Computed values

[r2SCAN+rVV10] CsRb2Cl3 (I4/mmm): volume = 37 Å³/atom
[r2SCAN] lithium iron zinc germanide (LiFe₆Zn₂Ge₄) (P6/mmm, no. 191): volume = 14 Å³/atom